With r2SCAN meta-GGA, we obtain for Ba2IrO3 [Immm] an elongation of the Wulff polyhedron of 1.01, an equilibrium crystal shape (ECS) flatness of 1.38, a percentage of total facet area from the dominant form in the equilibrium morphology of 63 %, a Wulff-shape surface energy Σγ_hkl A_hkl/ΣA_hkl of 0.70 J m⁻², an energy of formation of a 5 nm nanocrystal of -2.017 eV/atom and a sphericity of the equilibrium crystal shape of 0.88.
With r2SCAN meta-GGA, we obtain for KC3ON4H [P2_1/c] an elongation of the Wulff polyhedron of 3.16, an equilibrium crystal shape (ECS) flatness of 2.34, a percentage of total facet area from the dominant form in the equilibrium morphology of 48 %, a Wulff-shape surface energy Σγ_hkl A_hkl/ΣA_hkl of 0.25 J m⁻² and an energy of formation of a 5 nm nanocrystal of -0.431 eV/atom.
With r2SCAN+rVV10, we obtain for CdZn3Se4 [P-43m] an elongation of the Wulff polyhedron of 1, an equilibrium crystal shape (ECS) flatness of 1, a percentage of total facet area from the dominant form in the equilibrium morphology of 96 %, a Wulff-shape surface energy Σγ_hkl A_hkl/ΣA_hkl of 0.53 J m⁻², an energy of formation of a 5 nm nanocrystal of -0.687 eV/atom and a sphericity of the equilibrium crystal shape of 0.92.
With r2SCAN+rVV10, we obtain for Mg2CdZnSe4 [I-42m] an elongation of the Wulff polyhedron of 1, an equilibrium crystal shape (ECS) flatness of 1.01, a percentage of total facet area from the dominant form in the equilibrium morphology of 66 %, a Wulff-shape surface energy Σγ_hkl A_hkl/ΣA_hkl of 0.57 J m⁻², an energy of formation of a 5 nm nanocrystal of -0.984 eV/atom and a sphericity of the equilibrium crystal shape of 0.90.